{"formula": "HfO2 (amorphous) contacted on both sides by Ti3AlC(001)", "case": "O atom (bonded to 4 Hf at 2.01 to 2.48 Å; 4.2 Å into the amorphous HfO2 from the electrode's outer plane) in a stack", "xc": "PBEsol ΔSCF on r2SCAN geometries", "remark": "atoms' shifts narrowly missed their lab check; one small model of the interface; the stack's own moments are left out; the shift's zero is unsure by a few tenths of an eV", "O 1s core-level shift with respect to the mean binding energy in a-HfO2 3–5.5 Å from the metal [eV]": 0.16, "initial-state contribution to the O 1s core-level shift relative to the mean line in the amorphous HfO2 at 3 to 5.5 Å from the metal [eV]": 0.19, "final-state (relaxation) component of the O 1s chemical shift referenced to the mean peak position in amorphous HfO2 at 3 to 5.5 Å from the metal [eV]": -0.03}
{"formula": "amorphous InGaZnO4 with a low mass density of 5.53 g cm⁻³", "case": "O atom (neighbours Ga at 1.85 Å (which has 4 O), Zn at 2.03 Å (3 O), In at 2.07 Å (5 O); 3.57 Å from the defect) at an O vacancy holding one H (charge +1; as H on metal; the missing O was bonded to 3 In and 1 Zn; nearest metals In at 1.8 Å, In at 2.5 Å, In at 2.8 Å, In at 2.9 Å and Zn at 3.0 Å)", "xc": "r2SCAN ΔSCF", "remark": "not checked against measurements; a learned potential made the glass; without the cell's charged background, about 0.2 eV higher per unit of positive charge", "O 1s XPS binding energy shift vs. the mean over O atoms in the defect-free film [eV]": -0.21}